First-principles data

DFT (PBEsol) gives Mg5AuZn2 intermetallic (Fmmm) a density of states within about 0.4 eV of the Fermi level of 0.318 states/eV per atom. HSEsol predicts that a (010) film of AuAg4Sn (about 9 Å thick (on the ordered crystal's own axes), with Sb for the outermost Sn) has a calculated band gap of 0.00 eV. hybrid DFT (HSE06) predicts that SrPt2GaAl intermetallic (I-4m2) has a calculated band gap of 0.00 eV. hybrid DFT (HSE06) gives SmCoSb2 (P4/nmm) a net magnetic moment of 1.93 μB per atom. HSE12 gives Nb4AlB (niobium aluminum boride) (P4/mcc) a density of states within about 0.4 eV of the Fermi level of 0.398 states/eV per atom. DFT (LDA) predicts that Zn on the Ga site (14-fold site) in Rh2NiGa3 intermetallic (P4/mmm) (1 in 12) has a density of states within about 0.4 eV of the Fermi level of 0.444 states/eV per atom. hybrid DFT (HSE06) gives a neutral Al-on-Ti antisite in ScTiAl6 (P4/mmm) (64-atom cell, from the pure elements) (remark: doubtful: it includes the strain energy of another functional's geometry) a formation energy of 2.05 eV. DFT (PBEsol) gives the (101) surface of La2Y4Sn3O2 (I4/mmm) (13.7 Å film) a density of states within about 0.2 eV of the Fermi level of 0.689 states/eV per atom. DFT (r2SCAN) predicts that Au4In2Sb (R-3m) (remark: doubtful: it relaxed to a cell whose proportions differ from the given one's by over 8%; without LO-TO splitting) has a highest zone-center phonon frequency of 142 cm⁻¹. DFT (PBEsol) gives P on the C site in Mn3SnC (manganese tin carbide) (Pm-3m) (1 in 8) a density of states within about 0.4 eV of the Fermi level of 0.827 states/eV per atom, a spin polarisation near the Fermi level of -25.89 % and a largest spin moment on one atom of 1.058 μB. HSEsol gives the (100) surface plane of BaAg2GaGe (barium silver gallium germanide) (P4/nmm) (4.5 Å film) (remark: doubtful) a density of states within about 0.2 eV of the Fermi level of 0.293 states/eV per atom. optB86b-vdW predicts that a neutral Si vacancy (10-fold site) in TiTaNi2Si2 (Amm2) (24-atom cell, from the pure elements) (remark: doubtful: it includes the strain energy of another functional's geometry) has a formation energy of 2.03 eV. HISS predicts that the (110) surface of Ba8Pt3Pd2 (C2/m) (7.6 Å film) (remark: doubtful: the differences between the cells may be largely numerical noise or rounding) has a work function of 2.26 eV. MACE-MPA-0 (machine-learned potential) gives a neutral H interstitial in SrMg5 intermetallic (P6/mmm) (72-atom cell, Mg-rich) a formation energy of -0.32 eV. DFT (r2SCAN) gives a neutral Al-on-Ru antisite (next to 8 Al, 1 Ni and 5 Ru) in Ru2NiAl2 intermetallic (I4mm) (25-atom cell) a density of states within about 0.4 eV of the Fermi level of 0.851 states/eV per atom. PET-OMat-S (machine-learned potential) gives Sb1 Sc1 Se1 (P4/nmm) a volume of 24.3 Å³ per atom.